DFT results

VPd5 in Cmmm, (010) surface, 22.8 Å film by HSE -> net moment 0.3 μB per atom